First-principles data

r2SCAN+rVV10 predicts that an individual W atom on the (100) surface of Nb (remark: the program warned about an electronic state) has a distance to the closest Nb atom at the transition state for the easiest surface hop of 2.35 Å, an adatom height at the transition state of the easiest hop, relative to the clean surface's outermost atom of 1.03 Å, a net atomic charge from Bader analysis at the saddle of the easiest hop of -0.84 e and a magnitude of the adatom's Hirshfeld spin moment at the transition state of the lowest-barrier hop of 0.14 μ_B.